First-principles data

Formula	Symmetry	Method	Enthalpy of formation [eV per atom]
Hg₅In₂Te₈	I4̄m2, No. 119	r2SCAN+rVV10	-0.27